- ordered GaSe0.5S0.5 in P-6m2, no. 187: PET-OMat-S+D3(BJ) (machine-learned potential) shear modulus (Hill average) 20.05 GPa, Young's modulus (Hill average) 49.96 GPa, elastic constant C11 103.0 GPa, elastic constant C12 26.55 GPa, elastic constant C13 9.14 GPa, elastic constant C33 38.53 GPa
- LiGeSi in R3m, no. 160: PET-OMAD-S (machine-learned potential) elastic constant C44 16.57 GPa, Poisson's ratio (Hill average) 0.171, longitudinal speed of sound in a polycrystal 4.745 km/s, transverse speed of sound in a polycrystal 2.990 km/s, elastic Debye temperature 370.9 K